Simulation summary

With r2SCAN, we obtain for Nb17O47 [P2/m] (lattice fixed to that of W17O47) a N(E) within ~0.4 eV of EF of 0.475 states/eV per atom.

With PBEsol, we obtain for cubic double perovskite barium zinc tungstate (remark: doubtful) a mh* (harmonic average over directions) of 0.819 mₑ.

Calculations on HfSn3S4Se4 [Pm] with SCAN+rVV10 (remark: doubtful: it includes the strain energy of another functional's geometry) yield a formation enthalpy of -0.70 eV atom⁻¹.

With BEEF-vdW, we obtain for FeOCl [P2/c] (on the lattice of FeOBr) a calculated VBM–CBM gap of 0.48 eV. In the lab, unstrained FeOCl (Pmmn) shows a band gap of 1.9 eV.